Computed values

tetragonal Pa₃In₄ in P4/mbm, #127
functional: r²SCAN
remark: the magnetic order is undecided
magnetization M: 0.3 Bohr magnetons per atom

orthorhombic CaGe₂O₅
functional: r²SCAN
magnetization M: 0.0 Bohr magnetons per atom

rhombohedral TaMoS₄ in R3m, #160
functional: r2SCAN+rVV10
magnetization M: 0.1 Bohr magnetons per atom

NiSi2P2 in P21/c
functional: r2SCAN+rVV10
magnetization M: 0.0 Bohr magnetons per atom

monoclinic ZnInO(BO₃) in C2/m, #12
functional: r²SCAN
magnetization M: 0.0 Bohr magnetons per atom

triclinic KTaSiS₅ in P1, #1
functional: r2SCAN+rVV10
magnetization M: 0.0 Bohr magnetons per atom

monoclinic Sn(NH₃)₂Br₂ in C2/m, #12
functional: r2SCAN+rVV10
magnetization M: 0.0 Bohr magnetons per atom

Sr3H3I2Br in Cmme
functional: r2SCAN+rVV10
magnetization M: 0.0 Bohr magnetons per atom

KAs2F7 in Fmm2
functional: r2SCAN+rVV10
magnetization M: 0.0 Bohr magnetons per atom

CoNiBeSi in P4/nmm
functional: r²SCAN
magnetization M: 0.2 Bohr magnetons per atom

InOBr in P4/nmm
functional: vdW-DF3-opt2
magnetization M: 0.0 Bohr magnetons per atom

hexagonal NbSbHS₂ in P-6m2, #187
functional: vdW-DF-cx
magnetization M: 0.0 Bohr magnetons per atom

rhombohedral Cu₃TeS₃Cl in R3m, #160
functional: HSE06
magnetization M: 0.0 Bohr magnetons per atom

rhombohedral Li₂RhCu in R-3m, #166
functional: r²SCAN
remark: the magnetic order is undecided
magnetization M: 0.0 Bohr magnetons per atom

KRhGe in P4/nmm
functional: optB88-vdW
magnetization M: 0.0 Bohr magnetons per atom

cubic ThPtBe in P2₁3, #198
functional: r²SCAN
magnetization M: 0.0 Bohr magnetons per atom

Y3Cu2AuIn3 in P-62m
functional: r²SCAN
magnetization M: 0.0 Bohr magnetons per atom

hexagonal MgAu₅ in P-62m, #189
functional: r²SCAN
magnetization M: 0.0 Bohr magnetons per atom

orthorhombic ordered Na₀.₅Li₀.₅AgTe in Pmc2₁, #26
functional: r2SCAN+rVV10
magnetization M: 0.0 Bohr magnetons per atom

orthorhombic YCu₅Sn in Pnma, #62
functional: r²SCAN
magnetization M: 0.0 Bohr magnetons per atom

Bi2Ge2Sb2Se3 in P-3m1
functional: r2SCAN+D4
magnetization M: 0.0 Bohr magnetons per atom

ilmenite-type MgSnO3 in R-3
functional: HSE06
magnetization M: 0.0 Bohr magnetons per atom

hexagonal KZnAs in P6₃/mmc, #194
functional: PBEsol
magnetization M: 0.0 Bohr magnetons per atom

tetragonal Li₈Ca₃MgF₁₆ in P4/nmm, #129
functional: r²SCAN
magnetization M: 0.0 Bohr magnetons per atom